Calculations on the complex formed by Sr substituting for Zr and C substituting for O in monoclinic zirconium oxide in No. 14 (-1 charge state, spin-1/2, at the O site with 3 Zr neighbors at an average distance of 2.09 Å, near-C1 symmetry) with HSE yield a spin population summed over all C atoms of 0.70 electrons, a spin population summed over all O atoms of 0.22 electrons, a spin population summed over all Sr atoms of 0.00 electrons and a spin population summed over all Zr atoms of 0.08 electrons.
Calculations on I in an interstitial position in orthorhombic RhSi (rhodium monosilicide) in No. 62 (I on the Si site with the host atom pushed off it, p(HI) = p(H2) = 1 bar, assuming no compound formation) with r²SCAN (remark: not checked against measurements; the lowest interstitial has a host atom off its site, which may take a high barrier to reach; the small cell strains the interstitial, raising its energy) yield a log10 of the iodine solubility (atoms per host atom) at 100 °C of -87.7, a log10 of the iodine solubility (atoms per host atom) at 400 °C of -51.0 and a log10 of the iodine solubility (atoms per host atom) at 800 °C of -33.9.
Calculations on monoclinic ZrO2, space group P21/c, with Sc on 12.5% and W on 6.25% of cation sites (0 GPa, Zr26Sc4W2O64 quasirandom supercell, single configuration) with DFT-LDA (remark: not checked against measurements) yield an average ion-clamped dielectric constant ε∞ of 5.44.
Calculations on acid hydrolysis of the Si–Ge bond in the SiGe cluster model SiH(GeH3)(OH)-GeH3 by aqueous H3O⁺ (reactants plus 3 explicit H2O, etchant conc. 1 M, direct non-adduct route) with LC-ωPBE-D3(BJ)/SMD//B3LYP-D4 (remark: this method missed its lab check; in ωB97M-V/SMD it lies below a neighboring minimum, so is no barrier from that side; probably too high, as the hydronium must stay beside the bond) yield a G(TS2, 2 H transfers) − G(separated reactants) at 25 °C of 125.8 kJ mol⁻¹.
Calculations on gaseous Si(nBu)F2 (name: butyldifluorosilicon) with binary-encounter-Bethe (BEB) theory on G0W0 levels//ωB97X-D3(BJ) (remark: not checked against measurements) yield an electron kinetic energy at the ionisation cross-section peak (E_peak) of 82 eV.
Calculations on Au substituting for Sb in orthorhombic antimony(III) selenide in No. 62 (at the 4c position, 6 × Se at ⟨d⟩ = 2.95 Å) with DD-RSH-CAM (remark: spin-orbit coupling matters here, and is left out; less sure for a partly filled d or f shell; a charge may not be stable) yield an ε(4+/0) − Ev of 0.19 eV, an Ec − ε(4+/0) of 1.18 eV, an ε(0/1-) − Ev of 0.50 eV, an Ec − ε(0/1-) of 0.87 eV, an ε(1-/2-) − Ev of 0.63 eV and an Ec − ε(1-/2-) of 0.74 eV.
Calculations on atomic O on the Si-terminated C49-TiSi2(021) surface (axes a < c < b, 1.2 O atoms/nm², most stable site) with rev-vdW-DF2 (remark: the real surface would probably be partly covered by its own adatoms) yield a largest host-lattice atomic displacement u_max of 0.33 Å and a lattice distortion energy of the host of 0.40 eV.
With GGA-PBEsol, we obtain for the band of the rock of CH3 bonded to N (mixed with the antisymmetric N-C stretch of CH3 bonded to N; the 2nd highest in wavenumber of 3 such; 4 modes per cell) at the reacting site after the step Si-H* + Hf(NMe2)4 → Si-Hf(NMe2)3* + HNMe2 on 4H-SiC(0001) with 1 ML of H atop the surface Si atoms (computational cell 1.0 nm² in area) (remark: not checked against measurements; the product may have lower forms) a per-cell infrared absorption intensity for light polarized normal to the surface of 8.7 km/mol.
With LAK with a full core hole on r2SCAN geometries, we obtain for an O atom (neighbours In at 2.21 Å (which has 5 O), In at 2.29 Å (5 O), In at 2.31 Å (5 O), In at 2.39 Å (5 O); 1.84 Å from the defect) at an O vacancy (charge +2; the missing O was bonded to 4 In and 1 Zn; nearest metals In at 2.3 Å, In at 2.3 Å, Zn at 2.4 Å, In at 2.4 Å and In at 2.5 Å) in amorphous indium zinc oxide with an atomic In:Zn ratio of 2:1 (remark: such values missed their lab check; a learned potential made the glass) an O K-edge XAS onset shift vs. the same atom in the defect-free structure of 0.07 eV and a ΔE_centroid (O K-edge XAS, relative to the same atom without the defect) of -0.69 eV.
With PBEsol (partly with r2SCAN force constants) + T-matrix and Boltzmann transport, we obtain for H in an interstitial position in ZnTe (zinc telluride) (charge state -1, free-carrier scattering neglected, defect concentration 1 × 10²⁰ cm⁻³) (remark: the same calculation in r2SCAN missed its lab check on dopants that give free carriers; the defect's scattering is probably a little low; rough, as an atom is too loosely held to be harmonic) an average inverse phonon lifetime due to defects at 0.5 THz of 1.5 ns⁻¹, an average inverse phonon lifetime due to defects at 1 THz of 9.1 ns⁻¹, an average inverse phonon lifetime due to defects at 1.5 THz of 52 ns⁻¹ and an average inverse phonon lifetime due to defects at 2 THz of 59 ns⁻¹.
With rev-vdW-DF2, we obtain for the band of the symmetric B-O stretch of OH bonded to B (mixed with the Si-O stretch of O bonded to B and Si; motion of the slab's own bonds; one mode per cell) at the reacting site before the step B-O-H* + Hf(NMe2)4 → B-O-Hf(NMe2)3* + HNMe2 (earlier: BCl3 binds at O-H and loses Cl as HCl, then H2O replaces the grafted group's Cl with OH, releasing HCl (twice)) on α-cristobalite SiO2(101) surface with 4.9 single silanol groups per nm² (computational cell 1.6 nm² in area) a d_avg of the bonds involved in the stretching mode of 1.380 Å.
With optB88-vdW//rev-vdW-DF2, we obtain for Si2H6* dissociation into SiH3SiH2* and H* on Si-terminated Mo3Si(110) with 5.9 preadsorbed I atoms per nm² (slab area 1.35 × 10⁻¹⁴ cm² per cell) (remark: the same calculation in rev-vdW-DF2 missed its lab check on clean surfaces' barriers; getting through the layer probably has a higher barrier; it binds differently on the clean surface) a ΔΔE_TS (covered − clean, each vs. gas phase) of 1.57 eV.